one additional H atom incorporated in an amorphous Ti35Al15N50 matrix, mean over cells, most stable site half filled in equilibrium with ideal H2 gas by r2SCAN (remark: not checked against measurements; a learned potential made the glass) → log10 of the gas pressure in bar (25 °C) -14.7, log10 of the gas pressure in bar (100 °C) -10.4, log10 of the gas pressure in bar (400 °C) -2.6